| compound | system | theory | remark | result |
|---|---|---|---|---|
| thermal ALD of TiSi on Si-terminated TiSi(210) (axes b < c < a) from Ti(CH3)2Cp2, then SiH3Cl | doses: 10 Pa for 2 s then 100 Pa for 10 s, with 5 s purges | a mean-field microkinetic model on r²SCAN+rVV10//rev-vdW-DF2 (worse than guessing on published processes) | this model missed its lab check; growth from the precursor alone may be false; the model has no sink for the precursor's carbon, so any that stays limits growth; no growth of TiSi, with solid SiC favoured; that may be false, as this functional puts deposition too far uphill | net GPC (Si, 100 °C) 0.00 atoms/nm²; net GPC (Ti, 100 °C) 0.00 atoms/nm²; net GPC (Si, 200 °C) 0.00 atoms/nm²; net GPC (Ti, 200 °C) 0.00 atoms/nm²; net GPC (Si, 300 °C) 0.00 atoms/nm²; net GPC (Ti, 300 °C) 0.00 atoms/nm² |
| thermal ALD of Ti5Si3 on Si/Ti-terminated Ti5Si3(0001) from TiF4, then SiH3N(CH3)2 | doses: 10 Pa for 2 s then 100 Pa for 10 s, with 5 s purges | a mean-field microkinetic model on optB88-vdW//rev-vdW-DF2 (worse than guessing on published processes) | this model missed its lab check; some by-products' volatility is assumed; no growth of Ti5Si3, with solid SiC favoured; that may be false, as this functional puts deposition too far uphill | net GPC (Si, 300 °C) 0.00 atoms/nm²; net GPC (Ti, 300 °C) 0.00 atoms/nm²; net GPC (Si, 400 °C) 0.00 atoms/nm²; net GPC (Ti, 400 °C) 0.00 atoms/nm² |
| thermal ALD of TiSi2 on Si/Ti-terminated C54-TiSi2(131) (axes a < b < c) from Ti(CH3)Cl3, then SiH4 | doses: 10 Pa for 2 s then 100 Pa for 10 s, with 5 s purges | a mean-field microkinetic model on optB88-vdW//rev-vdW-DF2 (worse than guessing on published processes) | this model missed its lab check; growth from the precursor alone may be false; the model has no sink for the precursor's carbon, so any that stays limits growth; saturation is unsure, as dense layers rebuild the surface; no growth of TiSi2, with solid SiC favoured; that may be false, as this functional puts deposition too far uphill | net GPC (Si, 100 °C) 0.00 atoms/nm²; net GPC (Ti, 100 °C) 0.00 atoms/nm² |